Computed values

compound  symmetry  case  theory  remark  result
Mo-Cr-Ir compound MoCrIr6  P4/mmm, tetragonal  -4.5% [100] uniaxial strain  PBEsol+DMFT  -  maximum dynamically screened moment of a d shell in the paramagnetic state 1.586 μ_B; largest equal-time local magnetic moment of any d shell 2.495 μ_B; QP mass enhancement 1.987
MgTaCo2  Fm-3m  on the lattice of MgZrCo2  PBEsol+DMFT  -  maximum dynamically screened moment of a d shell in the paramagnetic state 0.421 μ_B; largest equal-time local magnetic moment of any d shell 1.457 μ_B; QP mass enhancement 1.773
corundum-type V2O3  R-3c, rhombohedral  shear strain of +3.38% between the [0001] and [11-20] directions  PBEsol+DMFT  -  maximum dynamically screened moment of a d shell in the paramagnetic state 1.679 μ_B; largest equal-time local magnetic moment of any d shell 2.093 μ_B; QP mass enhancement 4.795
Sm-Fe-Sn compound SmFeSn  P4/nmm, tetragonal  -  PBEsol+DMFT  -  maximum dynamically screened moment of a d shell in the paramagnetic state 1.974 μ_B; largest equal-time local magnetic moment of any d shell 2.424 μ_B; QP mass enhancement 3.511
Co-Pt-Fe compound CoPt3Fe12  P4/mmm, tetragonal  -  PBEsol+DMFT  -  maximum dynamically screened moment of a d shell in the paramagnetic state 2.344 μ_B; largest equal-time local magnetic moment of any d shell 2.647 μ_B
yttrium cobalt telluride Y3CoTe  P21/m, monoclinic  shear strain of +3% between the [010] and [100] directions  PBEsol+DMFT  -  maximum dynamically screened moment of a d shell in the paramagnetic state 0.150 μ_B; largest equal-time local magnetic moment of any d shell 1.452 μ_B; QP mass enhancement 1.105
scandium titanium tin nitride Sc3TiSn2N2  P3m1, trigonal  -0.8% isotropic strain within the (0001) plane  PBEsol+DMFT  -  maximum dynamically screened moment of a d shell in the paramagnetic state 0.150 μ_B; largest equal-time local magnetic moment of any d shell 1.574 μ_B; QP mass enhancement 1.092
FeCoPt5  R3m  +1% uniaxial strain along [0001]  PBEsol+DMFT  -  maximum dynamically screened moment of a d shell in the paramagnetic state 2.690 μ_B; largest equal-time local magnetic moment of any d shell 2.893 μ_B
Mn2V2Se3S3  Pm  -  PBEsol+DMFT  -  maximum dynamically screened moment of a d shell in the paramagnetic state 4.125 μ_B; largest equal-time local magnetic moment of any d shell 4.221 μ_B
Ni-Cu-Al compound Ni2CuAl5  P2, monoclinic  keeping the Ni2AgAl5 lattice  PBEsol+DMFT  -  maximum dynamically screened moment of a d shell in the paramagnetic state 0.025 μ_B; largest equal-time local magnetic moment of any d shell 0.967 μ_B; QP mass enhancement 1.110
Ca2Ti2As2OCl2  I4/mmm, tetragonal  -1.5% isotropic strain within the (001) plane  PBEsol+DMFT  -  maximum dynamically screened moment of a d shell in the paramagnetic state 0.291 μ_B; largest equal-time local magnetic moment of any d shell 1.490 μ_B; QP mass enhancement 1.394
Rh-Sn compound RhSn2  I4/mcm, tetragonal  -  PBEsol+DMFT  -  maximum dynamically screened moment of a d shell in the paramagnetic state 0.037 μ_B; largest equal-time local magnetic moment of any d shell 1.155 μ_B; QP mass enhancement 1.060
Nb2CoSi3  Cmmm  -  PBEsol+DMFT  -  maximum dynamically screened moment of a d shell in the paramagnetic state 0.316 μ_B; largest equal-time local magnetic moment of any d shell 1.699 μ_B; QP mass enhancement 1.316
Mn-Ir compound MnIr3  Cmcm, orthorhombic  -  PBEsol+DMFT  -  maximum dynamically screened moment of a d shell in the paramagnetic state 1.213 μ_B; largest equal-time local magnetic moment of any d shell 2.410 μ_B; QP mass enhancement 1.729
AsNiO3  Pnma, orthorhombic  -  PBEsol+DMFT  not the ground state  maximum dynamically screened moment of a d shell in the paramagnetic state 1.807 μ_B; largest equal-time local magnetic moment of any d shell 1.868 μ_B
Hf-Fe compound HfFe5  F-43m, cubic  -1% isotropic strain within the (001) plane  PBEsol+DMFT  -  maximum dynamically screened moment of a d shell in the paramagnetic state 2.279 μ_B; largest equal-time local magnetic moment of any d shell 2.620 μ_B